First-principles data

LAK on r2SCAN geometries run on amorphous InGaZnO4, O atom (bonded to 1 In and 2 Ga; 2.84 Å from the defect) at an O vacancy holding two H (charge 0; as two H on metals; the missing O was bonded to 3 In and 1 Zn; nearest metals In at 1.8 Å, Zn at 2.0 Å, In at 2.2 Å, In at 2.6 Å and Ga at 3.5 Å) (remark: such values missed their lab check; a learned potential made the glass; includes a lasting rearrangement of the glass) finished: ¹⁷O quadrupole coupling C_Q (eQV_zz/h) = 3.65 MHz